Calculations on Rb2TiO3 in Cmce with r²SCAN yield an electron effective mass along a of 1.0 m_0, a m_e* along c of 6.4 m_0 and an electron effective mass along the b axis of 39 m_0. With r2SCAN shifted to the HSE06 gap, we obtain for rhombohedral SnCr3Na3Se8 in R-3m, #166 a refractive index perpendicular to the c axis at 589 nm of 3.59 and a real part of the refractive index for E ∥ c at 589 nm of 3.06. Calculations on tetragonal ZnIr2Sc in P4/mmm, #123 with r²SCAN yield a magnitude of the Zn quadrupole coupling constant of 2.70 MHz and a highest-frequency Zn NQR line of 0.809 MHz. Calculations on tetragonal CsBaO4 in I41/amd, #141 with r²SCAN yield a calculated VBM–CBM gap of 0.00 eV. Calculations on orthorhombic Pt5Ca6 in Immm, #71 with r²SCAN yield an average Bader volume of Ca of 13.7 Å³ and an average Bader volume of Pt of 33.6 Å³. With r²SCAN, we obtain for Sc5Rh4Al in P4/mmm an Al-site V_zz of 0.06 ×10²¹ V/m², an electric field gradient asymmetry η at the aluminum nucleus of 0.00, a magnitude of the Al quadrupole coupling constant of 0.202 MHz and a highest-frequency Al NQR line of 0.061 MHz. Calculations on monoclinic Ga3Co4Hf2 in C2/m, #12 with r²SCAN yield an average Bader volume of Hf of 13.1 Å³, an average Bader volume of Co of 14.1 Å³ and an average Bader volume of Ga of 14.5 Å³. With r²SCAN, we obtain for orthorhombic In2Ba3Si2 in Immm, #71 a real permittivity ε′ at 633 nm of 8.4 and an Im(ε) at 633 nm of 13. With r²SCAN, we obtain for tetragonal AuSc3O in P4/mbm, #127 an average volume per atom of 16.5 A^3/atom. With r²SCAN, we obtain for orthorhombic Pd5Ba2Si4 in Fmmm, #69 a closest Pd–Si contact distance of 2.44 Å and a closest Ba–Pd contact distance of 3.49 Å. Calculations on monoclinic PbCaBr4 in P2/m, #10 with r2SCAN+rVV10 yield a m_dh* of 2.3 m_0, a 300 K effective density of valence-band states N_V of 8.6e+19 cm^-3 and an E(VB) − E(VB−1) of 0.51 eV. With r²SCAN, we obtain for Y5RhSe4 in I4/mmm a formation energy per atom of -1.77 eV per atom. Calculations on rhombohedral Ni3CoSc2 in R-3m, #166 with r²SCAN yield a real permittivity ε′ at 633 nm of -9.3 and an Im(ε) at 633 nm of 25. With r²SCAN, we obtain for tetragonal Mo5Ge3 in I4/mcm, #140 an Im ε_inter at ħω = 0.5 eV of 92, an Im ε_inter at ħω = 0.75 eV of 76, an Im ε_inter at ħω = 1 eV of 66, an Im ε_inter at ħω = 1.25 eV of 40, an Im ε_inter at ħω = 1.5 eV of 30 and an Im ε_inter at ħω = 2 eV of 26. With r2SCAN shifted to the HSE06 gap, we obtain for BaCa6O(PO4)4 in R-3m an absorption threshold for vertical transitions at α = 1 μm⁻¹ of 6.20 eV, a calculated absorption onset relative to the band gap of 0.13 eV, an absorption threshold for vertical transitions at α = 10 μm⁻¹ of 7.53 eV, an α_direct at λ = 589 nm of 0.00 per μm and a limiting efficiency of a 0.5-micrometre-thick solar cell based on the direct absorption spectrum of 0.0 %. Calculations on trigonal IrLiCsF6 in P312, #149 with r²SCAN yield a calculated VBM–CBM gap of 0.58 eV. With HSE, we obtain for SrCuSbTe3 in P21/m a calculated E_g^dir of 1.12 eV, a calculated electronic band gap E_g with SOC included of 0.86 eV and a calculated minimum vertical band gap in the presence of SOC of 0.91 eV. Calculations on monoclinic barium hexahydroxostannate in P21/c, #14 with r²SCAN yield a n(O 2p) per atom summed over filled states of 5.1, an occupied O 2p band centre relative to the VBM of -2.03 eV, a n(H 1s) per atom summed over filled states of 0.3 and an occupied H 1s band centre relative to the VBM of -4.86 eV. Calculations on monoclinic C12H23NO4 in Cc, #9 with r2SCAN+rVV10 yield a calculated VBM–CBM gap of 5.39 eV. Calculations on triclinic C26H30Cu2N4O10 in P-1, #2 with r2SCAN+rVV10 yield a formation energy per atom of -0.35 eV per atom. Calculations on MnRu3Ga2 in Cmmm with r²SCAN yield a λ at the reflectance dip of 550 nm and a reflectance at the local minimum of the reflection spectrum of 44 %. With r2SCAN+rVV10, we obtain for RbMnPaS3 in Cmcm a barycentre of the filled part of the Pa 5f band referenced to the Fermi energy of -1.35 eV, a n(S 3p) per atom summed over filled states of 4.7 and a barycentre of the filled part of the S 3p band referenced to the Fermi energy of -4.24 eV. With r²SCAN, we obtain for monoclinic RuZnLaSrO6 in Pc, #7 an average Bader volume of Sr of 15.4 Å³, an average Bader volume of La of 17.7 Å³, an average Bader volume of Zn of 8.3 Å³, an average Bader volume of Ru of 9.6 Å³ and an average Bader volume of O of 12.1 Å³. Calculations on KCaMnBr6 in P-31c with r2SCAN+U+rVV10 yield a closest Mn–Br contact distance of 2.60 Å, a closest Ca–Br contact distance of 2.87 Å and a closest K–Br contact distance of 3.22 Å.